At the B3PW91 level, CdBe3S3Se (No. 25) shows a calculated minimum direct band gap of 4.031 eV.
At the rVV10 level, C8O4Se2 (No. 58) shows a calculated minimum direct band gap of 1.131 eV.
According to PBEsol0, AgNa2Cl3 (No. 164) (lattice fixed to that of KNa2Cl3) has a calculated minimum direct band gap of 4.739 eV.
According to DFT-HSE06, Pb6SiSe8 (No. 216) has a calculated minimum direct band gap of 2.462 eV.
At the GW (G₀W₀@r²SCAN) level, In2SSe2 (No. 160) shows a calculated minimum direct band gap of 1.211 eV.
According to DFT-PBEsol, BaCaHf2O6 (No. 225) (lattice fixed to that of BaSrHf2O6) has a calculated minimum direct band gap of 3.648 eV.
At the DFT-HSE06 level, MgGa2Te4 (No. 97) (at p = 4 GPa) (remark: doubtful) shows a calculated minimum direct band gap of 0.203 eV.
At the mBJ level, ScPbIO6 (No. 149) shows a calculated minimum direct band gap of 3.409 eV.
At the DFT-PBEsol level, Pb5MgSeTe5 (No. 156) shows a calculated minimum direct band gap of 0.566 eV.
At the RS-DDH level, C17H22O5S (P1) (at 1.5 GPa) shows a calculated minimum direct band gap of 5.938 eV.
At the HSE06+D3 level, C4H4N8O2 (No. 14) (uniaxially strained by -1.2% along [001]) shows a calculated minimum direct band gap of 3.577 eV, an orientationally averaged effective hole mass (harmonic average) of 3.136 m0, an E_strain of 0.104 meV/atom and a uniaxial stress σ (positive in tension) of -0.049 GPa.
According to M06-2X, Tl2NbO3F (No. 107) has a calculated minimum direct band gap of 6.373 eV.